compound & system & functional & remark & log10 of the backward rate constant in s⁻¹ (300 °C, per site at unit coverages) & log10 of the reaction probability per collision from the gas (300 °C, if the layer doesn't block it) \\
\hline
the reaction Si2H6* → 2 SiH3* on Mo(321) precovered with 10.8 F per nm² & 1.11 nm² cell & harmonic transition-state theory on rev-vdW-DF2 & this method missed its lab check on clean surfaces' barriers; the layer rearranges into a higher form than its reference, and a lower one may exist; the barrier may be too low, as DFT didn't follow the whole path & 2.9 & -0.8 \\